Calculated properties

crystal & symmetry & case & theory & remark & result \\
\hline
CaGa$_{2}$Ru & No. 62 & (100)-oriented surface, film 11.0 angstroms in thickness & HSE06 hybrid DFT & - & density of states within about 0.2 eV of the Fermi level 0.310 states/eV per atom \\
Ti5In6 & Immm & (001) surface, 6.6 Å film & HSE06 hybrid DFT & - & work function 4.00 eV \\
Ba$_{5}$Ca$_{4}$Sr$_{4}$ & No. 2 & Y at the Sr position, 1 in every 8 substituted & r2SCAN meta-GGA & - & lattice constant a 4.849 Å; lattice constant b 12.46 Å; lattice constant c 12.08 Å; mean distance from the doped site to its 14 nearest neighbours 4.306 Å; change in volume per atom -2.643 % \\
Pb$_{6}$S$_{8}$SbSn & No. 1 & two solute atoms far from each other & DFT (PBEsol) & - & interaction energy of the pair (negative for attraction) 0.097 eV \\
S$_{2}$Se$_{4}$Zr$_{3}$ & No. 12 & - & SevenNet-0+D3(BJ) (machine-learned potential) & without LO-TO splitting & highest zone-center phonon 303 cm-1 \\
In5GaP3As3 & Pmm2 & Te substituting for P (site 3 of 3), 1 in 6 & HSE06 hybrid DFT & - & computed widest gap near the Fermi level 0.586 eV; computed gap between filled and empty levels 0.000 eV \\
CuGe$_{3}$V$_{12}$ & No. 47 & neutral vanadium-site vacancy (site 3 of 5), 32-atom supercell, referenced to the pure elements & r2SCAN meta-GGA & - & formation energy 2.08 eV \\
Ti8AlC4 & I4/m & - & HSE06 hybrid DFT & - & density of states within about 0.4 eV of the Fermi level 0.415 states/eV per atom \\
caesium hexachloroosmate(IV) & No. 225 & (110)-oriented surface, film 10.8 angstroms in thickness & r2SCAN meta-GGA & - & largest spin moment on one atom 1.584 μB \\
C$_{7}$Mo$_{3}$W$_{4}$ & No. 187 & - & r2SCAN+SOC & - & formation energy -0.21 eV/atom \\
NaCoF3 & Pnma & (100) surface, 11.2 Å film & HSEsol & not the ground state & largest spin moment on one atom 2.729 μB \\
B$_{4}$CaNb & No. 191 & (11$\bar{2}$0)-oriented surface, film 4.6 angstroms in thickness & r2SCAN+D3(BJ) & - & work function 3.57 eV \\